Computed values

cadmium antimonide in P4/mmm, #123; WC (remark: doubtful); mean Fermi velocity ⟨vF⟩ 10.06 10⁵ m/s
EuGe2-type barium disilicide; WC (remark: doubtful); mean Fermi velocity ⟨vF⟩ 5.730 10⁵ m/s
CoNiSnSi in P4mm; DFT (PBE); mean Fermi velocity ⟨vF⟩ 3.174 10⁵ m/s
AuCu3-type LaPb3, +2% biaxial strain in the (001) plane; DFT-LDA (remark: doubtful); mean Fermi velocity ⟨vF⟩ 5.296 10⁵ m/s; E_strain 4.404 meV atom⁻¹
CoMn in Pm-3m, #221; RPBE (remark: doubtful); mean Fermi velocity ⟨vF⟩ 2.813 10⁵ m/s
hexagonal close-packed strontium; rev-vdW-DF2 (remark: doubtful); mean Fermi velocity ⟨vF⟩ 3.018 10⁵ m/s
TaNbP2 in Pmm2; DFT (r2SCAN) (remark: doubtful); mean Fermi velocity ⟨vF⟩ 3.615 10⁵ m/s
VNbP2 in P3m1, at 6 GPa; DFT (r2SCAN) (remark: doubtful); mean Fermi velocity ⟨vF⟩ 2.738 10⁵ m/s
InGaNSb in P3m1, #156; DFT (r2SCAN) (remark: doubtful); mean Fermi velocity ⟨vF⟩ 4.505 10⁵ m/s
Al2Pb in Fm-3m, #225; PW91; mean Fermi velocity ⟨vF⟩ 8.899 10⁵ m/s
CoCu2 in Fm-3m, #225; DFT (PBEsol); mean Fermi velocity ⟨vF⟩ 1.521 10⁵ m/s; spin polarization near the Fermi level -79.22 %; highest spin moment of any atom 1.442 Bohr magnetons
WC-type vanadium nitride; DFT (PBEsol); mean Fermi velocity ⟨vF⟩ 2.444 10⁵ m/s
TlAlNP in R3m, at 3 GPa; DFT (PBEsol) (remark: doubtful); mean Fermi velocity ⟨vF⟩ 7.894 10⁵ m/s
AlBNAs in P3m1, #156, on the lattice of AlBNP; revTPSS (remark: doubtful); mean Fermi velocity ⟨vF⟩ 10.12 10⁵ m/s
Cu3Au-type Ag3Au; BLYP (remark: doubtful); mean Fermi velocity ⟨vF⟩ 10.20 10⁵ m/s
ReMn2Si in Fm-3m, #225; DFT-LDA; mean Fermi velocity ⟨vF⟩ 2.683 10⁵ m/s
TiNbN2 in P4/mmm, #123, on the lattice of ZrNbN2; DFT (PBE) (remark: doubtful); mean Fermi velocity ⟨vF⟩ 6.693 10⁵ m/s
GePb3 in P-4m2, #115; SCAN (remark: doubtful); mean Fermi velocity ⟨vF⟩ 5.901 10⁵ m/s
TaC in P63/mmc; RPBE (remark: doubtful); mean Fermi velocity ⟨vF⟩ 6.016 10⁵ m/s
PtCoCuAl in P4mm; DFT (PBE); mean Fermi velocity ⟨vF⟩ 2.741 10⁵ m/s; spin polarization near the Fermi level -43.29 %; highest spin moment of any atom 1.017 Bohr magnetons; Drude plasma energy ħω_p averaged over directions 4.429 eV; in-plane Drude plasma frequency 4.603 eV; ħω_p,c 4.059 eV
Zr3Sc in Pm-3m, on the lattice of CeZr3; DFT-LDA; mean Fermi velocity ⟨vF⟩ 3.046 10⁵ m/s
CdHgTe2 in P-6m2, #187, started as P-6m2; DFT (PBEsol); mean Fermi velocity ⟨vF⟩ 3.380 10⁵ m/s
CaSnPb2 in P4/mmm; LAK (remark: doubtful); mean Fermi velocity ⟨vF⟩ 6.095 10⁵ m/s
CsCl-type MgPd; LAK (remark: doubtful); mean Fermi velocity ⟨vF⟩ 6.402 10⁵ m/s
B2 IrAl in Pm-3m; PW91; mean Fermi velocity ⟨vF⟩ 4.707 10⁵ m/s
L12 FeNi3 in Pm-3m, +1.5% uniaxial strain along [001], other dimensions held; WC (remark: doubtful); mean Fermi velocity ⟨vF⟩ 3.142 10⁵ m/s
CdAl in Pm-3m, #221; rSCAN (remark: doubtful); mean Fermi velocity ⟨vF⟩ 16.09 10⁵ m/s
NiSc in Pm-3m, #221, -3% biaxial strain in the (001) plane; WC; mean Fermi velocity ⟨vF⟩ 5.959 10⁵ m/s
B2 rhodium aluminide; RPBE (remark: doubtful); mean Fermi velocity ⟨vF⟩ 4.932 10⁵ m/s
LiHg in R-3m, #166; DFT (PBEsol) (remark: doubtful); mean Fermi velocity ⟨vF⟩ 10.87 10⁵ m/s
L10 AuCu in P4/mmm, #123, -0.5% biaxial strain in the (001) plane; DFT (PBEsol) (remark: doubtful); mean Fermi velocity ⟨vF⟩ 9.703 10⁵ m/s; E_strain 0.354 meV atom⁻¹
Cu3Au-type Mg3In; DFT (PBE) (remark: doubtful); mean Fermi velocity ⟨vF⟩ 10.49 10⁵ m/s